At the revTPSS level, the (010) surface of Cs2HOCl (space group P21/m) (9.3 Å film) (remark: doubtful: it includes the strain energy of another functional's geometry) shows a surface energy of 0.1 J/m².
According to DFT-PBEsol, Mo4CrW3Mn4Al4 (space group #215) (remark: not the ground state) has a bulk modulus B of 201 GPa.